In2PSb in R3m, (11-20) surface, 8.8 Å film; DFT (PBEsol); average nearest-neighbor distance ⟨d_NN⟩: 2.600 Å; film thickness (nucleus to nucleus): 7.680 Å; min. internuclear distance: 2.523 Å
WC-type VN, (11-20)-oriented surface, thickness t = 4.1 Å; DFT (PBE); average nearest-neighbor distance ⟨d_NN⟩: 1.960 Å; film thickness (nucleus to nucleus): 2.601 Å; min. internuclear distance: 1.913 Å
ordered Mg0.5Zn0.5O in Pmn21, (100)-oriented surface, thickness t = 9.9 Å; DFT (PBE); average nearest-neighbor distance ⟨d_NN⟩: 1.948 Å; film thickness (nucleus to nucleus): 8.289 Å; min. internuclear distance: 1.889 Å
B20 CoGe in P213, (001)-oriented surface, thickness t = 9.3 Å; DFT (PBE); average nearest-neighbor distance ⟨d_NN⟩: 2.368 Å; film thickness (nucleus to nucleus): 7.876 Å; min. internuclear distance: 2.326 Å
pyrite-type SnO2, (001)-oriented surface, thickness t = 5.2 Å; DFT (PBE); average nearest-neighbor distance ⟨d_NN⟩: 2.030 Å; film thickness (nucleus to nucleus): 4.256 Å; min. internuclear distance: 1.990 Å
Si2CGe in R3m, (11-20) surface, 5.2 Å film; DFT (PBE); average nearest-neighbor distance ⟨d_NN⟩: 2.007 Å; film thickness (nucleus to nucleus): 4.768 Å; min. internuclear distance: 1.810 Å
PbSnTe2 in R-3m, (11-20)-oriented surface, thickness t = 9.2 Å; DFT (PBE); average nearest-neighbor distance ⟨d_NN⟩: 3.014 Å; film thickness (nucleus to nucleus): 7.107 Å; min. internuclear distance: 2.989 Å
LiPbOI in C2/m, (010)-oriented surface, thickness t = 10.1 Å; DFT (PBE); average nearest-neighbor distance ⟨d_NN⟩: 2.167 Å; film thickness (nucleus to nucleus): 9.628 Å; min. internuclear distance: 1.799 Å
CaCl2 in Fm-3m, (111)-oriented surface, thickness t = 11.5 Å; DFT (r2SCAN); average nearest-neighbor distance ⟨d_NN⟩: 2.901 Å; film thickness (nucleus to nucleus): 9.903 Å; min. internuclear distance: 2.879 Å
TaWGe4 in Cmmm, (100)-oriented surface, thickness t = 7.1 Å; DFT (PBEsol); average nearest-neighbor distance ⟨d_NN⟩: 2.626 Å; film thickness (nucleus to nucleus): 5.041 Å; min. internuclear distance: 2.542 Å
AgHf2N3 in R-3m, (11-20)-oriented surface, thickness t = 9.8 Å; DFT (PBEsol); average nearest-neighbor distance ⟨d_NN⟩: 2.042 Å; film thickness (nucleus to nucleus): 8.344 Å; min. internuclear distance: 1.972 Å
ordered Sn0.5Ge0.5Se2 in P2/m, two-dimensional (2D) nanosheet, 3 layers thick; PBE+D3(BJ); average nearest-neighbor distance ⟨d_NN⟩: 2.615 Å; thickness excluding van der Waals radii: 15.05 Å; mean interlayer distance: 5.952 Å
hexagonal InN, (11-20)-oriented surface, thickness t = 5.3 Å; DFT (LDA); average nearest-neighbor distance ⟨d_NN⟩: 2.069 Å; film thickness (nucleus to nucleus): 3.565 Å; min. internuclear distance: 2.042 Å
Te, film, in (10-11) orientation,, approximately 15 Å thick, with Se on the outermost Te sites; DFT (PBEsol); average nearest-neighbor distance ⟨d_NN⟩: 2.750 Å; thickness excluding van der Waals radii: 15.09 Å; distance from a substituted site to the nearest host atom in the film: 2.406 Å
NiMoP2 in P63/mmc, (10-10)-oriented surface, thickness t = 5.8 Å; DFT (PBE); average nearest-neighbor distance ⟨d_NN⟩: 2.300 Å; film thickness (nucleus to nucleus): 4.669 Å; min. internuclear distance: 2.203 Å
Cr in Im-3m, (111) surface, 5.7 Å film; DFT (r2SCAN) (remark: doubtful); average nearest-neighbor distance ⟨d_NN⟩: 2.326 Å; film thickness (nucleus to nucleus): 4.512 Å; min. internuclear distance: 2.256 Å
ordered PtGe0.5Si0.5 in P21, (001)-oriented surface, thickness t = 5.4 Å; DFT (PBEsol); average nearest-neighbor distance ⟨d_NN⟩: 2.369 Å; film thickness (nucleus to nucleus): 3.123 Å; min. internuclear distance: 2.360 Å
TiSb2, film, in (101) orientation,, approximately 11 Å thick, with Al on the outermost Sb sites; DFT (PBEsol); average nearest-neighbor distance ⟨d_NN⟩: 2.761 Å; thickness excluding van der Waals radii: 8.647 Å; distance from a substituted site to the nearest host atom in the film: 2.716 Å
Pt2GaSb in Pmn21, (100)-oriented surface, thickness t = 5.7 Å; DFT (PBEsol); average nearest-neighbor distance ⟨d_NN⟩: 2.523 Å; film thickness (nucleus to nucleus): 4.199 Å; min. internuclear distance: 2.461 Å
B20 CoSi in P213, (001) surface, 11.0 Å film; DFT (r2SCAN); average nearest-neighbor distance ⟨d_NN⟩: 2.291 Å; film thickness (nucleus to nucleus): 9.475 Å; min. internuclear distance: 2.269 Å
Sr2AgO4 in I4/mmm, (001) surface, 6.2 Å film; DFT (PBE); average nearest-neighbor distance ⟨d_NN⟩: 2.235 Å; film thickness (nucleus to nucleus): 4.133 Å; min. internuclear distance: 2.049 Å
ordered CoGa0.5Al0.5 in P4/mmm, (110)-oriented surface, thickness t = 8.0 Å; DFT (PBEsol); average nearest-neighbor distance ⟨d_NN⟩: 2.412 Å; film thickness (nucleus to nucleus): 6.427 Å; min. internuclear distance: 2.368 Å
B1 ZrN, (110)-oriented surface, thickness t = 8.1 Å; DFT (PBEsol); average nearest-neighbor distance ⟨d_NN⟩: 2.170 Å; film thickness (nucleus to nucleus): 6.243 Å; min. internuclear distance: 2.137 Å
Cs5RbCl6 in P-3m1, (10-10)-oriented surface, thickness t = 8.4 Å; DFT (PBEsol); average nearest-neighbor distance ⟨d_NN⟩: 3.194 Å; film thickness (nucleus to nucleus): 7.452 Å; min. internuclear distance: 3.078 Å
ZrO2 in P42/nmc, (100) surface, 10.8 Å film; DFT (PBEsol); average nearest-neighbor distance ⟨d_NN⟩: 2.030 Å; film thickness (nucleus to nucleus): 9.407 Å; min. internuclear distance: 1.998 Å
clausthalite (PbSe), (001)-oriented surface, thickness t = 18.6 Å; DFT (PBE); average nearest-neighbor distance ⟨d_NN⟩: 2.937 Å; film thickness (nucleus to nucleus): 15.48 Å; min. internuclear distance: 2.896 Å
Ag2ClBr in R-3m, (11-20) surface, 5.9 Å film; DFT (PBEsol); average nearest-neighbor distance ⟨d_NN⟩: 2.702 Å; film thickness (nucleus to nucleus): 4.083 Å; min. internuclear distance: 2.637 Å
SbSe3 in P4/mmm, (100)-oriented surface, thickness t = 11.6 Å; DFT (PBEsol); average nearest-neighbor distance ⟨d_NN⟩: 2.710 Å; film thickness (nucleus to nucleus): 8.870 Å; min. internuclear distance: 2.522 Å
ordered GaSe0.25S0.75 in Cm, two-dimensional (2D) nanosheet, 2 layers thick; r2SCAN+D3(BJ); average nearest-neighbor distance ⟨d_NN⟩: 2.347 Å; thickness excluding van der Waals radii: 12.59 Å; mean interlayer distance: 7.871 Å
Ni2CuSn in Ama2, (100)-oriented surface, thickness t = 6.4 Å; DFT (PBEsol); average nearest-neighbor distance ⟨d_NN⟩: 2.536 Å; film thickness (nucleus to nucleus): 4.627 Å; min. internuclear distance: 2.486 Å
Hf3S4Se2 in C2/m, sheet, 2 layers; PBE+D3(BJ); average nearest-neighbor distance ⟨d_NN⟩: 2.557 Å; thickness excluding van der Waals radii: 9.238 Å; mean interlayer distance: 5.946 Å
Mg2ZnO3 in P-3m1, (11-20)-oriented surface, thickness t = 9.0 Å; DFT (PBEsol); average nearest-neighbor distance ⟨d_NN⟩: 2.032 Å; film thickness (nucleus to nucleus): 7.423 Å; min. internuclear distance: 1.984 Å